Compound & Symmetry & Case & Functional & Remark & Result \\
\hline
K$_2$SBr$_5$Cl & I4mm, #107 & - & TPSS & doubtful: it includes the strain energy of another functional's geometry & ΔE$_{mix}$ vs. Fm$\bar{3}$m K$_2$SCl$_6$ and Fm$\bar{3}$m K$_2$SBr$_6$ 2.714 meV per atom \\
Sc$_2$ZrPd & P4/mmm, #123 & neutral scandium-on-zirconium antisite defect, 32-atom simulation cell & r2SCAN meta-GGA & - & N(E) within ~0.4 eV of E$_F$ 1.026 states/eV per atom \\
Ba2SrCa & P4mm & - & OFR2 & - & theoretical energy gap 0.0 eV \\
CaCdC$_2$O$_6$ & R$\bar{3}$, #148 & - & DD-RSH-CAM & - & theoretical widest gap in the density of states around E$_F$ 8.150 eV; theoretical energy gap between occupied and unoccupied states 8.150 eV \\
Sr$_2$NbO$_4$ & I4/mmm, #139 & (100) surface plane, slab thickness = 4.0 Å & HSE06 hybrid DFT & - & theoretical energy gap 0.0 eV \\
orthorhombic PtGe & - & (110) surface plane, slab thickness = 6.2 Å & r2SCAN+SOC & - & workfunction 4.8 eV \\
YScO$_4$ & Cm, #8 & (010) surface plane, slab thickness = 8.9 Å & r2SCAN meta-GGA & - & specific surface energy 1.4 J/m^2 \\
Zr$_6$AlAs$_2$ & - & (10-10) film, thickness ≈ 13 Å, indices referred to the ordered cell, Sc substituted for the outermost Zr & r2SCAN meta-GGA & - & workfunction 3.2 eV \\
Mo$_2$Ga$_2$C & P6$_3$/mmc, #194 & arsenic incorporated on the gallium sublattice, on 1 of 16 sublattice sites & HSE06 hybrid DFT & doubtful & substitution energy -0.1 eV \\
Cd$_5$HgSe$_4$Te$_2$ & Cm, #8 & neutral interstitial tellurium, 36-atom supercell, referenced to the pure elements & r2SCAN+rVV10 & doubtful: it includes the strain energy of another functional's geometry & E$_{form}$ 1.6 eV \\
SrCa$_2$Zn$_3$ & P4/mmm, #123 & (110) surface plane, slab thickness = 7.8 Å & r2SCAN+rVV10 & - & specific surface energy 0.8 J/m^2 \\
CoAg & P-3m1 & - & DFT-LDA & - & N(E) within ~0.4 eV of E$_F$ 1.007 states/eV per atom; spin polarization P close to the Fermi level -67.47 %; max. atomic spin moment m$_s$ 1.730 μB \\
ZrNi$_{12}$ & C2/m, #12 & gold incorporated on the nickel sublattice (12-fold site), on 1 of 24 sublattice sites & r2SCAN meta-GGA & - & lattice parameter along the a axis 9.287 Å; b-axis lattice constant 8.146 Å; c 4.660 Å; average distance from the dopant site to its 12 nearest neighbors 2.644 Å; lattice volume change on a per-atom basis 2.745 % \\
VPO$_5$ & P4/nmm, #129 & sheet, 2L & r2SCAN+D3(BJ) & - & harmonic mean of the directional hole effective masses 1.541 m0 \\
hexagonal Gd2O2S & P-3m1 & (10-11) surface, 5.9 Å film & HSE06 hybrid DFT & - & max. atomic spin moment m$_s$ 6.925 μB \\
LaCuAuGe$_2$ & I$\bar{4}$m2, #119 & (100) surface plane, slab thickness = 8.5 Å & HSE06 hybrid DFT & doubtful: it includes the strain energy of another functional's geometry & specific surface energy 1.3 J/m^2 \\
Sc$_2$BiSbTe$_6$ & Cm, #8 & - & HSE06+D3 & - & lattice parameter along the a axis 20.87 Å; b-axis lattice constant 4.181 Å; c 7.444 Å; density 6.101 g/cm³; mean NN distance 2.909 Å; conventional unit cell angle β 96.17 degrees \\
Ba$_2$LaNbO$_6$ & C2/m, #12 & rubidium incorporated on the barium sublattice, on 1 of 6 sublattice sites & WC & - & total spin magnetic moment of the cell 1 μB; max. atomic spin moment m$_s$ 0.140 μB \\
Pd$_7$Au$_5$ & C2/m, #12 & (100) surface plane, slab thickness = 6.4 Å & r2SCAN meta-GGA & - & workfunction 5.2 eV \\
BaSnCuSe$_3$ & - & (001) film, film thickness ~9 Å, plane indexed on the ordered lattice & HSE06 hybrid DFT & - & workfunction 4.9 eV \\
Ba$_4$Cu$_8$TeSe$_7$ & Pm, #6 & - & MACE-MPA-0 (machine-learned potential) & - & heat of formation -0.9 eV per atom \\
Pb4CdSTe4 & R-3m & (11-20) surface, 8.8 Å film & DFT (PBEsol) & - & ionization potential 4.8 eV \\
VPt$_2$Pd$_6$ & Fmmm, #69 & (100) surface plane, slab thickness = 7.7 Å & MS-PBEl & doubtful: it includes the strain energy of another functional's geometry & specific surface energy 2.0 J/m^2 \\
HgZnS$_2$ & I$\bar{4}$2d, #122 & - & Stillinger-Weber (force field) & - & mean atomic volume 22 Å3/atom \\
Ba2TiMoO6 & I4/mmm & Cl substituting for O, 1 in 18 & SCAN+rVV10 & - & N(E) within ~0.4 eV of E$_F$ 0.394 states/eV per atom \\
NbSn$_3$S$_7$Se & P3m1, #156 & indium incorporated on the tin sublattice (site 3 of 3), on 1 of 9 sublattice sites & PET-OMAD-S (machine-learned potential) & doubtful: it includes the strain energy of another functional's geometry & substitution energy 0.7 eV \\
BaSr$_2$Zn & P4/mmm, #123 & (110) surface plane, slab thickness = 11.2 Å & r2SCAN meta-GGA & - & workfunction 2.5 eV \\
NaRuF6 & R-3 & Fe substituting for Ru, 1 in 4 & HLE16 & - & total spin magnetic moment of the cell 12.01 μB; max. atomic spin moment m$_s$ 2.801 μB \\
Ti$_3$Pt$_5$ & P4/mmm, #123 & (110) surface plane, slab thickness = 11.7 Å & r2SCAN meta-GGA & - & specific surface energy 1.6 J/m^2 \\
TaNb$_3$C$_2$ & Pmn2$_1$, #31 & (100) surface plane, slab thickness = 9.2 Å & DFT-LDA & doubtful: it includes the strain energy of another functional's geometry & specific surface energy 3.7 J/m^2 \\
Bi2Ge3O9 & P63/m & Mn substituting for Bi, 1 in 4 & DFT (PBEsol) & - & substitution energy 0.6 eV \\
BaIr$_2$ & P4$_3$32, #212 & - & r2SCAN+SOC & - & mean atomic volume 26 Å3/atom \\